Computed values

r2SCAN gives Pd impurity at the (20-21) symmetric tilt boundary with [1-210] tilt axis in hexagonal close-packed Ru (ground-state solute position, one solute per 0.72 nm² of boundary) a shortest Pd-Ru distance from the solute of 2.71 Å, a Bader partial charge of the Pd impurity atom of -0.27 e and a Voronoi cell volume of the Pd solute of 15.2 Å³.